| crystal | symmetry | system | functional | remark | result |
|---|---|---|---|---|---|
| rhombohedral AuCrS2 | R-3m | (01-15) slab, outermost layer a half-occupied layer of Au, subsurface S, from the bulk band edges | HSE06 hybrid DFT | - | ionization energy 6.01 eV |
| alpha-alumina | - | Zn_Al-Si_Al pair | r2SCAN meta-GGA | some electrons of Si_Al–Zn_Al(-4) may be the host's own; Si_Al–Zn_Al(-4) may not be converged | transition level above valence band (-2/-4) 7.37 eV |